DFT results

When the surface reaction ScCl* → Sc* + Cl* on the Al/Sc-terminated Al₃Sc(111) surface is calculated with rev-vdW-DF2 (remark: this method puts whole depositions too far uphill), the reaction energy for separately adsorbed reactants and products is 0.99 eV.
We ran r²SCAN+rVV10 on r²SCAN geometries on an extra Ru atom in silicon-rich hydrogenated amorphous silicon nitride (SiN:H) with 13% H (charge -1, Fermi level at mid-gap, mean over cells' lowest sites) (remark: not checked against measurements; the glass is a bond-switching model) and found that its solution energy relative to bulk Ru is 1.45 eV and its E_sol (ref. free Ru atom) is -5.22 eV.
When gaseous Ni(CH2CHCH2)(HCOO) is calculated with ωB97X-D3(BJ), the dipole moment is 2.03 D.
When Sn on Te's site in free-standing monolayer 2H-MoTe2 is calculated with rev-vdW-DF2 (remark: such values missed their lab check), the charge-state transition level (−/2−) referenced to the VBM is 1.33 eV, the charge-state transition level (−/2−) under the CBM is -0.23 eV and the ε(-1/-2) − E_vac is -3.75 eV.
We ran binary-encounter-Bethe (BEB) theory on Hartree-Fock orbitals with an ωB97M-V threshold on gaseous ReCl5 (name: rhenium pentachloride) (remark: not checked against measurements; its ionization threshold is unsure; Hartree-Fock's electronic state may differ from DFT's) and found that its σ_ion (total, electron impact, 70 eV) is 18.8 Å², its σ_ion (total, electron impact, 100 eV) is 18.2 Å², its σ_ion (total, electron impact, 200 eV) is 14.4 Å², its σ_ion (total, electron impact, 500 eV) is 8.35 Å² and its σ_ion (total, electron impact, 1000 eV) is 5.04 Å².
We ran DD-r²SCAN on a S substitutional on N (S(N)) in beta-trisilicon tetranitride [P6₃/m, no. 176] (on N bonded to 3 Si at 1.74 Å on average, magnetization 0 μB per cell at charge -1 and 1 μB per cell at charge -2, not the lowest-energy form at charge -1) (remark: it has rearranged away from the named sites; one charge is never the lowest (negative U)) and found that its ΔQ (-1/-2) is 3.74 amu^½ Å and its largest single-atom relaxation between charge states -1 and -2 is 0.49 angstrom.
When a complex of an interstitial F atom and an Al substitutional on Si (Fᵢ–Al(Si)) in quartz (silicon(IV) oxide) [P3₂21, no. 154] (charge +1, spin 1/2, about C1 symmetry, nucleus: O with 1 Si at 1.62 Å and 1 Al at 1.69 Å, 2.63 Å from the atom with the most spin) is calculated with DD-PBE0 on HSE06 geometries (remark: a lower, rearranged state exists; HSE06, which gave the structure, may spread the hole too far), the isotropic ¹⁷O HFCC is -18.7 MHz, the ¹⁷O dipolar hyperfine coupling T (A∥ = a_iso + 2T) is -35.9 MHz, the oxygen-17 quadrupole coupling constant (QCC) is 4.90 MHz and the Voronoi atomic spin population ρ is 0.208 electrons.
When the reaction TiCl4 → TiCl2* + Cl* + Cl* (in which further bonds part too) on clean molybdenum (110) surface (10 Pa gas pressure, 1.12 nm² cell) is calculated with transition-state theory on r²SCAN+rVV10 (remark: this method missed its lab check on sticking probabilities; a higher saddle may lie on the way; an unconfirmed saddle; the adsorbed molecule has a nearly broken bond; the saddle may be that of another motion; with estimated vibrations), the activation energy of the reaction from the adsorbed state, from the local Arrhenius slope at 250 °C is 0.01 eV, the log10(A / s⁻¹) for the reaction from the adsorbed state at 250 °C is 12.3, the base-10 logarithm of the unimolecular rate constant from the adsorbed state in s⁻¹ at 250 °C is 12.2 and the log₁₀ of the forward reaction rate per surface site (s⁻¹) at 250 °C, back reaction ignored is 4.2.
When an Au substitutional on Hf (Au(Hf)) in monoclinic hafnium dioxide (total magnetization (μB): 0 for q = -1, 1 for q = -2) is calculated with r²SCAN (remark: this method missed its lab check), the charge-state transition level (−/2−) referenced to the VBM is 2.68 eV and the charge-state transition level (−/2−) under the CBM is 1.90 eV.
We ran r²SCAN + Landauer transport on interstitial O at the (10 -9 -1 7)/(5 -11 6 7) asymmetric grain boundary (22°) of hcp Ru (MLIP stability rank 129/136 (rank 1 most stable), solute coverage 0.84 atoms/nm²) (remark: this method missed its lab check on pure metals' clean boundaries; the solute changed the boundary's structure) and found that its increase in resistance-area product over the clean boundary is 0.061 fΩ m², its Sharvin-corrected specific resistance is 0.723 fΩ m², its mean electron reflectance with the (10 -9 -1 7) grain as the incident side is 52.9 %, its mean electron reflectance with the (5 -11 6 7) grain as the incident side is 54.0 % and its area-normalized Landauer conductance is 0.7396 ×10¹⁵ S/m².
When the reaction CH3NCH(O)O* → CH3NCHO* + O* on Cu(111) is calculated with r²SCAN+rVV10//rev-vdW-DF2 (remark: the same calculation in rev-vdW-DF2 missed its lab check), the Ea from the adsorbed reactant is 0.20 eV.
When the intermediate in the aqueous cleavage of the Ge-F bond of [GeF4-F]⁻ by OH⁻ (3 further explicit waters, etchant at 1 mol/L, associative path; at this point: adduct) is calculated with ωB97M-V/SMD//B3LYP-D4 (remark: continuum solvation is poor at so high a charge), the WBI of the Ge–F bond to the leaving group is 0.47, the IAO partial charge of the central Ge is 1.85 e, the IAO-derived partial atomic charge on the F being displaced is -0.62 e and the Wiberg bond index of the newly formed Ge–O bond is 0.60.
When the Σ9 (221)[1-10] symmetric tilt grain boundary in rock-salt TiN is calculated with r²SCAN (remark: not checked against measurements), the specific grain boundary energy is 2.4 J m⁻² and the area-normalized excess volume is 0.60 angstrom.
When an O vacancy in amorphous In-Ga-Zn oxide (In:Ga:Zn = 2:3:1) (mean over sites) is calculated with HISS (remark: a learned potential made the glass; not checked against measurements; some of its traps are shallow in r2SCAN, and may ionise in a larger cell), the charge-state transition level (2+/0) under the CBM is 0.28 eV, the (+2/0) charge transition level below the conduction band minimum, after any downhill hop in each charge state is 0.13 eV and the +2/0 transition level below the conduction band, with both charges kept at one site is 0.40 eV.
We ran r²SCAN+rVV10 on ZrO₂:(Nb,N) in the polar Pca2₁ phase, 6.25% cation-site Nb and 3.12% anion-site N (fully relaxed, single Zr₃₀Nb₂O₆₂N₂ SQS) and found that its cell volume normalized per cation site is 33.80 Å³ and its average anion off-centering along the polar direction, relative to the fluorite sites is 0.282 angstrom.
When an O atom (bonded to 2 Ga and 1 Zn; to 1 In and 2 Ga without the defect; 3.81 Å from the defect) at an O vacancy (charge +2; the missing O was bonded to 2 In and 1 Ga; nearest metals Ga at 2.0 Å, In at 2.0 Å, In at 2.9 Å, In at 3.4 Å and Ga at 3.5 Å) in amorphous In-Ga-Zn oxide (In:Ga:Zn = 1:2:1) is calculated with r²SCAN (remark: not checked against measurements; a learned potential made the glass; includes a lasting rearrangement of the glass; without the cell's charged background, about 0.2 eV higher per unit of positive charge; with the core hole its sign may differ), the initial-state O 1s core-level binding energy shift relative to the O average in the defect-free film is -0.28 eV and the initial-state contribution to the O 1s binding energy shift, referenced to the same atom with no defect present is -0.46 eV.